Calculations on monoclinic ordered In₀.₂₅Al₀.₂₅Ga₀.₅As₀.₂₅Sb₀.₇₅ (space group #6) with DFT-LDA yield a mixing enthalpy with respect to Pm InAl₃AsSb₃ and Pm InGa₃AsSb₃ of 1.640 meV atom⁻¹.